{"compound": "an NbOI2-type monolayer of NbOI2", "system": "at +4% biaxial strain, uniform polarization reversal at fixed lattice", "method": "r2SCAN+rVV10", "remark": "not checked against measurements", "Eb for polarization reversal [meV per 8-atom cell]": 170.83}